r²SCAN run on wurtzite GaN (space group P63mc), Ge on Ga's site next to interstitial N, in its lowest form at each charge (remark: not checked against measurements) finished: trace of the relaxation volume tensor for q = +1, EF at the VBM = 11.8 Å3, relaxation volume ΔV_rel of the +1 charge state, Fermi energy at the conduction band edge = 17.5 Å3, sensitivity of the defect formation energy to biaxial tensile strain in the (001) plane, charge state +1, electron chemical potential at the VBM = -240 meV/%, lowest slope of formation energy vs. tensile strain among defect orientations, uniaxial stress along [100], charge +1, Fermi level at the valence band maximum = -140 meV/%, strain coefficient of the formation energy (tension positive) for uniaxial loading along [100] with free lateral relaxation, most positive over orientations, charge +1, Fermi level at EV = -24 meV/%
r2SCAN+rVV10 run on bare Pd(111), surface Pd atom (bonded to H and 9 Pd, and to Si of the adsorbate; 0.1 Å above the adsorbate-free surface's top heavy atom; one of 6 alike) beside reacted trisilylamine (split into H6NSi3 (on Pd) and 3 × H (on Pd)), coverage 0.95 per nm² (remark: other products may be lower) finished: Pd-H bond distance = 1.84 Å, shortest Pd–Pd bond length = 2.74 Å, longest Pd–Pd bond = 2.82 Å, surface–adsorbate Pd–Si bond length = 2.30 Å
HSE06 run on rutile TiO2 (space group P42/mnm), Ir on Ti's site, net spin 2 μB at charge +1 and 1 μB at charge 0 (remark: depends on the cell's size; the host also self-traps holes; such barriers missed their lab check, and real ones can be far lower) finished: Eb,p (classical, CC diagram, q = 0 before capture) = 0.25 eV, Marcus barrier for hole capture in charge state 0 = 0.24 eV
PBEsol ΔSCF on HSE06 geometries run on SiO₂-covered Si(111), Si atom (bonded to 3 Si at 2.35 to 2.36 Å; 0.0 Å from the defect's centre; 0.7 Å into the Si from the interface) at a Si dangling bond (backed by three Si, a centre of the Pb family) (charge -1; 0.7 Å into the Si from the interface) in a stack (remark: atoms' shifts narrowly missed their lab check; one small model of the interface; the frozen core made Si's shifts 12% too large in test molecules) finished: Si 2p core-level shift relative to the same atom in the defect-free structure = -1.25 eV, contribution of initial-state effects to the silicon 2p XPS shift compared with the same atom without the defect = -0.98 eV, final-state relaxation contribution to the Si 2p BE shift vs. the same atom with no defect = -0.27 eV